Calculated properties

With GW (G0W0@PBE), we obtain for SnGe$_3$Se$_2$S$_2$ in Pm, monoclinic a theoretical smallest direct gap of 1.334 eV.
With GW (G0W0@PBE), we obtain for W2SSe3 in P3m1 (-0.75% biaxial strain in the (0001) plane) (remark: doubtful) a theoretical band gap of 1.23 eV.
Calculations on PdCuNiSn in F-43m (at 2.5 GPa) with GGA-PBEsol yield a density of states within about 0.2 eV of the Fermi level of 0.483 states/eV per atom and a mean Fermi velocity of 7.241 10⁵ m/s.
With r²SCAN, we obtain for Hf$_2$SSe$_3$ in P$\bar{3}$m1, trigonal (ordered, space group P$\bar{3}$m1, 12% unlike pairs) (remark: doubtful: it includes the strain energy of another functional's geometry) a formation energy of -1.61 eV/atom.
With GGA-PBE, we obtain for Hf$_2$SnGeO$_8$ in Immm, orthorhombic ((001) biaxial strain, ε$_∥$ = -2.4%, ε$_⊥$ = 0) a mean distance to the nearest neighbour of 1.956 Å, a shortest distance from Sn to its first shell of neighbours of 1.986 Å and a longest distance from Sn to its first shell of neighbours of 2.092 Å.
Calculations on HfTi$_3$O$_8$ in Cmmm, orthorhombic ([100] axis strained uniaxially by +2%) with HSE yield a theoretical smallest direct gap of 3.581 eV.
With GGA-PBEsol, we obtain for Al$_4$P$_3$As in Amm2, orthorhombic ([010] axis strained uniaxially by +2.4%) (remark: doubtful) a static dielectric constant of 10.9.
Calculations on GeSi$_7$ in P$\bar{4}$3m, cubic with GGA-PBE yield a formation energy of 0.01 eV/atom.
Experiment gives ZrSiO4 (phase not stated) a formation enthalpy of -2023.8 kJ/mol (298 K). With GGA-PBE, we obtain for ZrSiO4 in F-43m a formation energy of -3.04 eV/atom.
Calculations on Li$_3$Ag$_3$Sn$_2$ in Pmm2, orthorhombic ((001) biaxial strain, ε = -1%) with GGA-PBEsol yield a longest distance from Li to its first shell of neighbours of 2.968 Å and a strain normal to the (001) plane of 0.967 %.
Calculations on ZnO in P6$_3$/mmc, hexagonal with DFT-LDA (remark: doubtful: it includes the strain energy of another functional's geometry) yield an energy relative to the zinc blende structure of 288.9 meV/atom.
Measurements on BaTiO3 (P4mm) find a smallest direct gap of 3.05 eV (298 K, optical absorption). Calculations on tetragonal BaTiO$_3$ with GW (G0W0@PBE) yield a theoretical smallest direct gap of 3.843 eV.
Calculations on PbSi in P6$_3$mc, hexagonal with RPBE (remark: doubtful) yield a density of states within about 0.2 eV of the Fermi level of 0.051 states/eV per atom.
With GGA-PBEsol, we obtain for TlInSeTe in Ima2 a theoretical band gap of 0.27 eV.
Calculations on pyrochlore AgTaO$_3$ with r²SCAN yield a shear modulus (Hill average) of 69.42 GPa, a Young's modulus (Hill average) of 179.2 GPa, an elastic constant C11 of 217.3 GPa, an elastic constant C12 of 105.7 GPa and an elastic constant C44 of 80.35 GPa.
Calculations on Au$_2$CdSnS$_4$ in I$\bar{4}$2m, tetragonal with GGA-PBEsol yield a volume of 23.6 Å³/atom.